## ZrFe4Sn in F-43m
r2SCAN results
ε2^inter(3 eV): 16
ε2^inter(5 eV): 9.5

## ScMg3 in Pm-3m
r2SCAN results
3d-projected electron count per Sc site in the occupied bands: 2.3
occupied Sc 3d band centre relative to EF: -0.82 eV

## mottramite (lead copper vanadate hydroxide)
r2SCAN+U results
magnetic moment: 0.00 Bohr magnetons per atom

## TbZn in Pm-3m
r2SCAN results
ε2^inter(3 eV): 13
ε2^inter(5 eV): 5.4

## In3NpCl6 in P2_1/c
r2SCAN+U results
magnetic moment: 0.40 Bohr magnetons per atom

## ScNi2Ir in P4/mmm
r2SCAN results
mean imaginary dielectric constant ε₂ due to interband transitions at wavelengths of 800 to 2500 nm: 37

## C6H12PON3 in R3m
r2SCAN+rVV10 results
2p-projected electron count per O site in the occupied bands: 5.0
barycentre of the filled part of the O 2p band referenced to the valence band edge Ev: -3.47 eV
2p-projected electron count per N site in the occupied bands: 3.3
barycentre of the filled part of the N 2p band referenced to the valence band edge Ev: -4.28 eV

## Mg3Zn4Al2 in C2/m
r2SCAN results
ε2^inter(0.5 eV): 106
ε2^inter(0.75 eV): 61
ε2^inter(1 eV): 35
ε2^inter(1.25 eV): 25
ε2^inter(1.5 eV): 33
ε2^inter(2 eV): 36

## Fe2VS4 in P-1
r2SCAN results
shortest Fe–S bond length: 2.32 Å
shortest V–S bond length: 2.40 Å

## Ca2HfTiP4 in P2/m
r2SCAN results
abs(CQ) for Ti: 7.12 MHz
highest-frequency Ti NQR line: 1.52 MHz

## CsRbPb2F6 in Amm2
r2SCAN results
calculated minimum vertical band gap in the presence of SOC: 3.40 eV

## Bi3AuSe2 in P-3m1
r2SCAN+rVV10 results
average QTAIM charge of Bi: 0.75 e
average QTAIM charge of Au: -0.77 e
average QTAIM charge of Se: -0.73 e